First-principles data

aqueous [Zn(C3H10N2)(H2O)4]²⁺, octahedral, singlet, ligand bound by 2 amine N; ligand, in any protonation state: 1,3-diaminopropane
functional: B3LYP-D4/C-PCM with 12 explicit outer waters
avg. d(Zn–N_amine): 2.120 Å
average Zn–O distance to the coordinated water molecules: 2.202 Å
number of H-bonds donated by the solute to the outer waters: 10
number of solute–outer water hydrogen bonds with the solute as acceptor: 3